HSE06 predicts that Sn at the As position in zinc-blende gallium monoarsenide (F-43m) (charge 0, spin 1/2, about C1 symmetry, nucleus: Ga with 3 As at 2.43 to 2.45 Å and 1 Sn at 2.65 Å, 2.65 Å from the atom with the most spin) (remark: probably depends on the cell's size; sensitive to the k-mesh; the isotropic part lacks core polarization) has a ⁶⁹Ga principal hyperfine coupling constant (smallest in magnitude) of 10.6 MHz, a ⁶⁹Ga principal hyperfine coupling constant (second largest in magnitude) of 12.0 MHz and a gallium-69 hyperfine parameter along the principal axis of strongest coupling of 148 MHz. HSE06 gives Fe at the Ga position neighboring the Li interstitial in wurtzite gallium mononitride (P6_3mc) (charge 0, spin 2, about Cs symmetry, nucleus: Ga with 4 N at 1.91 to 1.96 Å, 3.15 Å from the atom with the most spin, mean of 2 alike) (remark: the isotropic part lacks core polarization) a ⁶⁹Ga principal hyperfine coupling constant (smallest in magnitude) of 8.99 MHz, a ⁶⁹Ga principal hyperfine coupling constant (second largest in magnitude) of 9.77 MHz and a gallium-69 hyperfine parameter along the principal axis of strongest coupling of 12.2 MHz. HSE06 predicts that Be at the Ga position in beta-gallium sesquioxide (charge 0, spin 1/2, on the Ga site with 4 O at a mean 1.84 Å, about Cs symmetry, nucleus: Ga with 4 O at 1.82 to 1.86 Å, 3.24 Å from the atom with the most spin) (remark: the isotropic part lacks core polarization) has a ⁶⁹Ga principal hyperfine coupling constant (smallest in magnitude) of -1.26 MHz, a ⁶⁹Ga principal hyperfine coupling constant (second largest in magnitude) of -2.58 MHz and a gallium-69 hyperfine parameter along the principal axis of strongest coupling of -2.83 MHz.